Calculated properties

an O vacancy with added 2 H near the interface of HfO2 on Si(001), 6.5 Å into the amorphous HfO2 from interface 1, the upper (001) face of Si against HfO2 | DFT-HSE06 (remark: one site in one model; the passivant doesn't stay bonded at the defect; its depth differs with its charge; this method missed its lab check) | A_iso(177Hf) of the atom with the highest spin population, q = +3 111.7 MHz
O vacancy near the interface of amorphous HfO2 on single-layer MoS2, layer: amorphous HfO2, distance from interface 2: 5.0 Å, bonded atoms: 3 Hf | HSE06+D3(BJ) (remark: one site in one model; this method missed its lab check) | A_iso(177Hf) of the atom with the highest spin population, q = +1 182.2 MHz
complex of one oxygen vacancy and 2 hydrogen atoms near the interface of orthorhombic-phase Hf0.5Zr0.5O2(100) on amorphous SiO2, 3.0 Å deep in the o-phase Hf0.5Zr0.5O2, relative to interface 1 | DFT-HSE06 (remark: one site in one model; the passivant doesn't stay bonded at the defect; its depth differs with its charge; this method missed its lab check) | A_iso(177Hf) of the atom with the highest spin population, q = +3 95.1 MHz